Within r2SCAN+rVV10, TaNiTe₂ [Pmna] is found to have a real part of the dielectric function at 633 nm of 9.3 and an imaginary part of the dielectric function at 633 nm of 13.

Within r2SCAN+rVV10, Pb2SbBr [R-3m] is found to have a real part of the dielectric function at 633 nm of 22 and an imaginary part of the dielectric function at 633 nm of 23.

Within r2SCAN, Ta4ZnSiC2 [P-6m2] is found to have a real part of the dielectric function at 633 nm of 1.9 and an imaginary part of the dielectric function at 633 nm of 19.

Y₄Zn₂GaAl [R3̄m] was studied in r2SCAN, where its real part of the dielectric function at 633 nm equals 4.1 and its imaginary part of the dielectric function at 633 nm equals 26.